Relaxed structures from a DFT study of MgCp2 adsorbed on bare GaN(10-10)

They can include metastable forms and reference structures, such as a clean host or a free molecule. Learned potentials proposed many of the starting structures, and made any amorphous part.

A slab (C10Ga48H10MgN48), relaxed in r2SCAN+rVV10 with the first 48 atoms held:
117
Lattice="10.8451 0 0 -4.9375 9.0948 0 0 0 30" pbc="T T F"
N 8.517 0.959 5
N 0.464 2.475 5
N 3.256 3.991 5
N 6.048 5.507 5
N -2.005 7.022 5
N 0.787 8.538 5
Ga 1.319 0.9 5.248
Ga 4.111 2.416 5.248
Ga 6.903 3.932 5.249
Ga -1.15 5.448 5.248
Ga 1.642 6.963 5.248
Ga 4.434 8.479 5.248
Ga 6.825 0.746 5.797
Ga -1.228 2.262 5.797
Ga 1.564 3.777 5.797
Ga 4.356 5.293 5.797
Ga -3.697 6.809 5.797
Ga -0.904 8.325 5.797
N 3.105 0.939 5.881
N 5.897 2.455 5.882
N -2.155 3.97 5.882
N 0.637 5.486 5.881
N 3.429 7.002 5.881
N -4.624 8.518 5.881
N 7.118 0.207 7.729
N -0.935 1.723 7.729
N 1.857 3.238 7.729
N 4.649 4.754 7.729
N -3.404 6.27 7.729
N -0.612 7.786 7.729
Ga -0.011 0.02 7.779
Ga 2.781 1.536 7.779
Ga 5.574 3.052 7.779
Ga -2.48 4.567 7.779
Ga 0.313 6.083 7.779
Ga 3.105 7.599 7.779
N 1.699 0.199 8.649
Ga 8.215 1.515 8.622
N 4.491 1.715 8.649
Ga 0.163 3.03 8.622
N 7.283 3.232 8.65
Ga 2.955 4.546 8.622
N -0.769 4.747 8.649
Ga 5.747 6.062 8.622
N 2.023 6.262 8.649
Ga -2.306 7.577 8.622
N 4.815 7.778 8.649
Ga 0.486 9.093 8.622
Ga 1.375 0.761 10.485
N 8.531 0.968 10.497
Ga 4.197 2.295 10.484
N 0.465 2.477 10.483
Ga 6.966 3.786 10.52
N 3.254 3.993 10.484
Ga -1.084 5.294 10.499
N 6.041 5.508 10.501
Ga 1.735 6.828 10.498
N -2.019 7.007 10.462
Ga 4.529 8.344 10.522
N 0.802 8.544 10.466
Ga 6.812 0.783 11.348
N 3.1 0.954 11.324
N 0.626 5.513 11.347
Ga -0.921 8.332 11.309
Ga -1.22 2.3 11.398
N 5.86 2.476 11.446
Ga 1.539 3.818 11.371
N 8.663 3.984 11.394
Ga 4.327 5.315 11.384
Ga -3.707 6.847 11.378
N 3.43 7.034 11.402
N -4.619 8.562 11.445
Ga 2.776 1.525 13.124
N -0.606 7.762 13.13
N 1.864 3.223 13.232
Ga 0.328 6.05 13.234
N 7.131 0.199 13.252
N -0.883 1.716 13.308
Ga 8.372 4.534 13.303
N 4.627 4.716 13.308
N -3.394 6.261 13.262
Ga 3.137 7.578 13.318
Ga 0.055 0.008 13.39
Ga 5.556 3.009 13.391
Ga 5.347 0.074 13.857
Ga 8.158 1.667 13.878
Ga 5.665 6.199 13.88
Ga 2.835 4.673 14.029
N -0.786 4.775 14.049
Ga -2.293 7.623 14.048
Ga 0.131 3.174 14.11
N 2.001 6.307 14.081
N 1.808 0.229 14.18
N 4.41 1.652 14.198
N 7.269 3.227 14.153
N 4.833 7.791 14.155
Mg 3.058 0.948 15.694
H -1.504 6.09 15.664
H 0.69 7.548 15.758
H 0.799 5.324 15.983
C -1.492 7.109 16.073
C -0.253 7.833 16.227
C 1.213 4.384 16.299
C 0.489 3.163 16.397
H -0.591 3.106 16.494
C 2.55 4.149 16.618
H 3.32 4.905 16.72
C 1.389 2.2 16.954
C -2.393 7.634 17.046
C 2.646 2.796 17.08
H -3.409 7.299 17.205
C -0.426 8.788 17.229
H 1.1 1.204 17.266
H 5.272 0.37 17.596
H 3.525 2.37 17.553
C -1.76 8.67 17.732
H 2.759 0.155 18.543

A slab (C10Ga48H10MgN48), relaxed in r2SCAN+rVV10 with the first 48 atoms held:
117
Lattice="10.8451 0 0 -4.9375 9.0948 0 0 0 30" pbc="T T F"
N 8.517 0.959 5
N 0.464 2.475 5
N 3.256 3.991 5
N 6.048 5.507 5
N -2.005 7.022 5
N 0.787 8.538 5
Ga 1.319 0.9 5.248
Ga 4.111 2.416 5.248
Ga 6.903 3.932 5.249
Ga -1.15 5.448 5.248
Ga 1.642 6.963 5.248
Ga 4.434 8.479 5.248
Ga 6.825 0.746 5.797
Ga -1.228 2.262 5.797
Ga 1.564 3.777 5.797
Ga 4.356 5.293 5.797
Ga -3.697 6.809 5.797
Ga -0.904 8.325 5.797
N 3.105 0.939 5.881
N 5.897 2.455 5.882
N -2.155 3.97 5.882
N 0.637 5.486 5.881
N 3.429 7.002 5.881
N -4.624 8.518 5.881
N 7.118 0.207 7.729
N -0.935 1.723 7.729
N 1.857 3.238 7.729
N 4.649 4.754 7.729
N -3.404 6.27 7.729
N -0.612 7.786 7.729
Ga -0.011 0.02 7.779
Ga 2.781 1.536 7.779
Ga 5.574 3.052 7.779
Ga -2.48 4.567 7.779
Ga 0.313 6.083 7.779
Ga 3.105 7.599 7.779
N 1.699 0.199 8.649
Ga 8.215 1.515 8.622
N 4.491 1.715 8.649
Ga 0.163 3.03 8.622
N 7.283 3.232 8.65
Ga 2.955 4.546 8.622
N -0.769 4.747 8.649
Ga 5.747 6.062 8.622
N 2.023 6.262 8.649
Ga -2.306 7.577 8.622
N 4.815 7.778 8.649
Ga 0.486 9.093 8.622
Ga 1.375 0.76 10.485
N 8.531 0.967 10.496
Ga 4.195 2.294 10.485
N 0.464 2.476 10.482
Ga 6.965 3.785 10.52
N 3.252 3.993 10.484
Ga -1.084 5.294 10.499
N 6.04 5.507 10.499
Ga 1.734 6.828 10.498
N -2.019 7.007 10.463
Ga 4.528 8.344 10.522
N 0.8 8.543 10.467
Ga 6.812 0.783 11.345
N 3.1 0.953 11.327
N 0.626 5.514 11.349
Ga -0.923 8.33 11.313
Ga -1.22 2.299 11.398
N 5.858 2.475 11.448
Ga 1.536 3.817 11.371
N 8.662 3.982 11.392
Ga 4.327 5.316 11.38
Ga -3.708 6.846 11.377
N 3.428 7.034 11.404
N -4.62 8.561 11.444
Ga 2.773 1.522 13.128
N -0.609 7.763 13.139
N 1.861 3.221 13.233
Ga 0.324 6.05 13.238
N 7.129 0.199 13.251
N -0.886 1.715 13.306
Ga 8.371 4.534 13.3
N 4.626 4.715 13.304
N -3.399 6.259 13.256
Ga 3.135 7.579 13.321
Ga 0.053 0.008 13.39
Ga 5.554 3.009 13.393
Ga 5.343 0.082 13.845
Ga 8.157 1.667 13.877
Ga 5.663 6.199 13.879
Ga 2.832 4.678 14.005
N -0.787 4.771 14.041
Ga 0.129 3.168 14.12
N 1.998 6.307 14.087
Ga -2.301 7.616 14.06
N 1.805 0.227 14.18
N 4.407 1.653 14.208
N 7.268 3.228 14.153
N 4.831 7.791 14.155
H -1.518 6.04 15.64
Mg 3.035 0.949 15.705
H 0.6 7.591 15.843
H 0.828 5.316 15.993
C -1.569 7.052 16.064
C 1.204 4.363 16.319
C -0.369 7.82 16.284
C 0.443 3.154 16.372
H -0.64 3.132 16.459
C 2.513 4.092 16.701
H 3.307 4.819 16.812
C 1.296 2.163 16.954
C -2.53 7.519 17.013
C 2.559 2.73 17.143
H -3.538 7.143 17.12
H 0.975 1.17 17.237
C -0.62 8.745 17.298
H 5.04 0.338 17.72
H 3.402 2.279 17.657
C -1.968 8.561 17.745
H 2.493 0.013 18.546

A slab (C10Ga48H10MgN48), relaxed in r2SCAN+rVV10 with the first 48 atoms held:
117
Lattice="10.8451 0 0 -4.9375 9.0948 0 0 0 30" pbc="T T F"
N 8.517 0.959 5
N 0.464 2.475 5
N 3.256 3.991 5
N 6.048 5.507 5
N -2.005 7.022 5
N 0.787 8.538 5
Ga 1.319 0.9 5.248
Ga 4.111 2.416 5.248
Ga 6.903 3.932 5.249
Ga -1.15 5.448 5.248
Ga 1.642 6.963 5.248
Ga 4.434 8.479 5.248
Ga 6.825 0.746 5.797
Ga -1.228 2.262 5.797
Ga 1.564 3.777 5.797
Ga 4.356 5.293 5.797
Ga -3.697 6.809 5.797
Ga -0.904 8.325 5.797
N 3.105 0.939 5.881
N 5.897 2.455 5.882
N -2.155 3.97 5.882
N 0.637 5.486 5.881
N 3.429 7.002 5.881
N -4.624 8.518 5.881
N 7.118 0.207 7.729
N -0.935 1.723 7.729
N 1.857 3.238 7.729
N 4.649 4.754 7.729
N -3.404 6.27 7.729
N -0.612 7.786 7.729
Ga -0.011 0.02 7.779
Ga 2.781 1.536 7.779
Ga 5.574 3.052 7.779
Ga -2.48 4.567 7.779
Ga 0.313 6.083 7.779
Ga 3.105 7.599 7.779
N 1.699 0.199 8.649
Ga 8.215 1.515 8.622
N 4.491 1.715 8.649
Ga 0.163 3.03 8.622
N 7.283 3.232 8.65
Ga 2.955 4.546 8.622
N -0.769 4.747 8.649
Ga 5.747 6.062 8.622
N 2.023 6.262 8.649
Ga -2.306 7.577 8.622
N 4.815 7.778 8.649
Ga 0.486 9.093 8.622
Ga 1.376 0.76 10.486
N 8.521 0.956 10.486
Ga 4.199 2.29 10.486
N 0.468 2.482 10.485
Ga 6.962 3.791 10.522
N 3.262 3.992 10.474
Ga -1.083 5.296 10.5
N 6.041 5.511 10.493
Ga 1.73 6.828 10.503
N -2.016 7.007 10.463
Ga 4.529 8.335 10.524
N 0.789 8.539 10.475
Ga 6.804 0.778 11.348
N 3.1 0.949 11.329
Ga -0.929 8.322 11.335
Ga -1.24 2.29 11.354
N 5.862 2.474 11.446
Ga 1.56 3.834 11.358
N 8.665 3.985 11.404
Ga 4.328 5.316 11.385
N 0.617 5.516 11.364
Ga -3.703 6.844 11.377
N 3.425 7.034 11.402
N -4.617 8.561 11.447
Ga 2.777 1.508 13.13
N 1.895 3.231 13.222
N -3.391 6.27 13.248
N -0.638 7.763 13.183
N 7.121 0.197 13.253
N -0.906 1.688 13.266
Ga 8.364 4.544 13.318
N 4.633 4.722 13.268
Ga 0.332 6.066 13.268
Ga 3.121 7.564 13.326
Ga 5.55 3.022 13.39
Ga -4.878 9.089 13.396
Ga 5.333 0.084 13.855
Ga 8.141 1.668 13.875
Ga 0.111 3.182 13.852
Ga 5.666 6.192 13.863
N -0.767 4.746 14.084
Ga 2.883 4.666 14.127
N 1.989 6.296 14.088
Ga -2.33 7.626 14.14
N 1.795 0.268 14.227
N 4.406 1.663 14.203
N 7.266 3.233 14.157
N 4.828 7.781 14.151
Mg 3.008 1.147 15.766
H -2.013 5.825 15.815
H 0.289 7.128 15.941
C -1.936 6.864 16.121
H 0.921 4.542 16.241
H 3.348 5.665 16.176
C 3.163 4.603 16.314
C -0.654 7.485 16.343
C 1.847 4.064 16.535
C 4.09 3.731 16.954
H 5.161 3.872 17.002
H -3.93 7.321 17.039
C -2.878 7.553 16.955
C 1.981 2.868 17.238
C -0.835 8.555 17.211
C 3.38 2.687 17.532
H 4.895 0.083 17.603
H 1.163 2.264 17.61
C -2.224 8.593 17.595
H 3.799 1.931 18.179
H 2.271 0.17 18.317

A slab (C10Ga48H10MgN48), relaxed in r2SCAN+rVV10 with the first 48 atoms held:
117
Lattice="10.8451 0 0 -4.9375 9.0948 0 0 0 30" pbc="T T F"
N 8.517 0.959 5
N 0.464 2.475 5
N 3.256 3.991 5
N 6.048 5.507 5
N -2.005 7.022 5
N 0.787 8.538 5
Ga 1.319 0.9 5.248
Ga 4.111 2.416 5.248
Ga 6.903 3.932 5.249
Ga -1.15 5.448 5.248
Ga 1.642 6.963 5.248
Ga 4.434 8.479 5.248
Ga 6.825 0.746 5.797
Ga -1.228 2.262 5.797
Ga 1.564 3.777 5.797
Ga 4.356 5.293 5.797
Ga -3.697 6.809 5.797
Ga -0.904 8.325 5.797
N 3.105 0.939 5.881
N 5.897 2.455 5.882
N -2.155 3.97 5.882
N 0.637 5.486 5.881
N 3.429 7.002 5.881
N -4.624 8.518 5.881
N 7.118 0.207 7.729
N -0.935 1.723 7.729
N 1.857 3.238 7.729
N 4.649 4.754 7.729
N -3.404 6.27 7.729
N -0.612 7.786 7.729
Ga -0.011 0.02 7.779
Ga 2.781 1.536 7.779
Ga 5.574 3.052 7.779
Ga -2.48 4.567 7.779
Ga 0.313 6.083 7.779
Ga 3.105 7.599 7.779
N 1.699 0.199 8.649
Ga 8.215 1.515 8.622
N 4.491 1.715 8.649
Ga 0.163 3.03 8.622
N 7.283 3.232 8.65
Ga 2.955 4.546 8.622
N -0.769 4.747 8.649
Ga 5.747 6.062 8.622
N 2.023 6.262 8.649
Ga -2.306 7.577 8.622
N 4.815 7.778 8.649
Ga 0.486 9.093 8.622
Ga 1.408 0.778 10.484
N 8.512 0.955 10.476
Ga 4.183 2.258 10.522
N 0.454 2.475 10.486
Ga 6.971 3.785 10.504
N 3.255 3.984 10.483
Ga -1.058 5.309 10.503
N 6.047 5.506 10.477
Ga 1.726 6.837 10.523
N -1.987 7.021 10.465
Ga 4.492 8.337 10.486
N 0.786 8.546 10.492
Ga 4.337 5.327 11.34
Ga -3.678 6.827 11.34
N -4.627 8.526 11.325
Ga 6.82 0.78 11.387
N 3.069 0.957 11.439
Ga 9.57 2.297 11.36
N 5.877 2.476 11.4
Ga 1.544 3.806 11.353
N -2.17 4.005 11.37
N 0.637 5.518 11.41
N 3.433 7.043 11.447
Ga -0.931 8.347 11.38
Ga 0.022 0.014 13.121
N 9.894 1.685 13.226
N 4.649 4.74 13.241
N -3.372 6.275 13.202
N -0.628 7.773 13.247
N 7.146 0.2 13.27
Ga 5.599 3.018 13.325
N 1.869 3.202 13.259
Ga 8.368 4.536 13.281
Ga 0.329 6.076 13.333
Ga 2.775 1.476 13.381
Ga 3.143 7.606 13.393
Ga 5.708 6.182 13.821
Ga 5.346 0.136 13.87
Ga 0.066 3.154 13.85
Ga 2.863 4.695 13.873
Ga 8.15 1.632 14.132
N 4.485 1.714 14.142
N 7.275 3.27 14.098
N -0.768 4.739 14.092
N 1.605 0.18 14.206
N 2.033 6.283 14.164
Ga -2.34 7.634 14.152
N 4.919 7.821 14.2
Mg -4.692 8.753 15.735
H -1.844 5.812 15.773
C -2.108 6.806 16.13
H 7.039 1.699 16.184
H -0.095 7.764 16.201
C 8.029 1.271 16.318
H -1.55 3.119 16.354
C -1.127 7.773 16.532
C 9.193 2.067 16.588
C -3.305 7.112 16.881
H 2.627 8.246 16.864
C 3.32 9.076 16.881
H 6.697 6.438 16.997
C 10.123 1.267 17.253
C -1.709 8.674 17.407
C 4.58 9.068 17.463
H 0.221 1.613 17.658
C -3.038 8.252 17.653
H 3.7 0.455 17.829
H 4.994 8.251 18.04
H -3.703 8.705 18.375
